La3TiAlS7 in P63, No. 173 by DFT-r2SCAN → lattice constant a 10.11 Å, lattice constant c 6.295 Å
CoSb2-type IrN2 by DFT (LDA) → computed smallest direct gap 0.912 eV
W4Mo4Cr in Fmmm, No. 69, (010) face, 14.0 Å thin film by DFT-HSE06 → work function 4.27 eV
NiAu5In4 in P-1, No. 2 by DFT-PBEsol → density of states within about 0.4 eV of the Fermi level 0.396 states/eV per atom
CdSnO3 in P21/m, No. 11, (010) face, 8.1 Å thin film by DFT-r2SCAN → surface energy 1.24 J/m²
Ni2AgCuIn2 in P3m1, No. 156 by DFT (LDA) → energy of formation 0.04 eV per atom
Sc2RuZn4 in P4/nmm, No. 129 by TM (remark: doubtful: it includes the strain energy of another functional's geometry) → energy of formation -0.38 eV per atom
ZnPVO5 in C2/c, No. 15, neutral vacancy on the zinc sublattice (v_Zn), 32 atoms/cell by DFT-r2SCAN → net spin moment of the cell 6 μB, largest spin moment on one atom 1.273 μB